First-principles data

Compound & Case & Functional & Remark & E_B(Si 2p3/2) (adsorbate-free surface E_vac = 0, calibrated to one experimental line) [eV] & ΔBE(Si 2p3/2) vs. the substrate peak [eV] \\
\hline
Si(111), with one Cl on each top Si atom & surface Si atom (bonded to 3 Si, and to F of the adsorbate; 1.3 Å below the adsorbate-free surface's top heavy atom) beside reacted F2 (split into 2 × F (on Si)), coverage 0.87 per nm² & PBEsol ΔSCF on r²SCAN+rVV10 geometries & other products may be lower & 105.81 & 0.68 \\